First-principles data

crystal  case  theory  remark  migration energy at +2% biaxial strain in the (001) plane [eV]
monoclinic HfO₂  migration of the Fe interstitial, path: the lowest for long-range travel, charge +3  r2SCAN meta-GGA  a change of spin could lower the barrier; a rival form or path lies close; the supercell may bias an open shell's anisotropy; a doubtful electronic state; it may have changed its form; not checked against measurements  3.434